With r2SCAN, we obtain for NSiZr2 (P6_3/mmc, no. 194) a shear modulus of 88 GPa and a Young's modulus of elasticity of 225 GPa.
Calculations on AlCuHf (Amm2, no. 38) with r2SCAN yield a shear modulus of 84 GPa and a Young's modulus of elasticity of 209 GPa.
Calculations on AlCo4Fe (P3m1, no. 156) with r2SCAN yield a shear modulus of 106 GPa and a Young's modulus of elasticity of 268 GPa.
Calculations on Bi2GaTe (P4/mmm, no. 123) with r2SCAN+rVV10 yield a shear modulus of 20 GPa and a Young's modulus of elasticity of 54 GPa.
Calculations on tetragonal O7Ru2Sr3 with r2SCAN yield a shear modulus of 81 GPa and a Young's modulus of elasticity of 206 GPa.
Calculations on Hf4NbN5 (I4/m) with PBEsol yield a shear modulus of 168 GPa and a Young's modulus of elasticity of 423 GPa.
Calculations on Co2Ge2Tm (I4/mmm, no. 139) with r2SCAN yield a shear modulus of 82 GPa and a Young's modulus of elasticity of 199 GPa.
Calculations on SSc2Si (Cmcm, no. 63) with r2SCAN yield a shear modulus of 71 GPa and a Young's modulus of elasticity of 173 GPa.
With r2SCAN+U, we obtain for CuLi2O8W2 (P-1, no. 2) a shear modulus of 53 GPa and a Young's modulus of elasticity of 134 GPa.
Calculations on GeLaO6Sb (P312, no. 149) with r2SCAN yield a shear modulus of 64 GPa and a Young's modulus of elasticity of 169 GPa.
Calculations on Ru2SbSc (Fm-3m, no. 225) with r2SCAN+rVV10 yield a shear modulus of 119 GPa and a Young's modulus of elasticity of 299 GPa.
Calculations on CoOsV (P6_3/mmc, no. 194) with r2SCAN yield a shear modulus of 141 GPa and a Young's modulus of elasticity of 361 GPa.
Calculations on Hf3OZr6 (Cmc2_1, no. 36) with r2SCAN yield a shear modulus of 60 GPa and a Young's modulus of elasticity of 152 GPa.
With r2SCAN+U, we obtain for CaNi4O8 (R-3m, no. 166) a shear modulus of 59 GPa and a Young's modulus of elasticity of 150 GPa.
With r2SCAN+rVV10, we obtain for Cu2InTe3 (Cc, no. 9) a shear modulus of 17 GPa and a Young's modulus of elasticity of 47 GPa.
Calculations on AgAsMoO6 (Pnma, no. 62) with r2SCAN yield a shear modulus of 24 GPa and a Young's modulus of elasticity of 64 GPa.
With r2SCAN, we obtain for Ga4Mg8O16Ti (P-1, no. 2) a shear modulus of 100 GPa and a Young's modulus of elasticity of 246 GPa.
With r2SCAN, we obtain for HoTaO4 (P2/c) a shear modulus of 79 GPa and a Young's modulus of elasticity of 204 GPa.
With r2SCAN, we obtain for As3CaFe4 (Pnma, no. 62) a shear modulus of 40 GPa and a Young's modulus of elasticity of 102 GPa.
With r2SCAN, we obtain for O5SiZn2 (Imm2, no. 44) a shear modulus of 32 GPa and a Young's modulus of elasticity of 87 GPa.
With r2SCAN+U, we obtain for Co3Li4O16Te2Ti3 (Cm, no. 8) a shear modulus of 60 GPa and a Young's modulus of elasticity of 152 GPa.
Calculations on Ag4SnTe5 (I4/m, no. 87) with r2SCAN+rVV10 yield a shear modulus of 24 GPa and a Young's modulus of elasticity of 64 GPa.
Calculations on LaPdO3 (Pnma) with r2SCAN yield a shear modulus of 34 GPa and a Young's modulus of elasticity of 95 GPa.
Calculations on Ta8Ru (R-3) with r2SCAN+rVV10 yield a shear modulus of 69 GPa and a Young's modulus of elasticity of 187 GPa.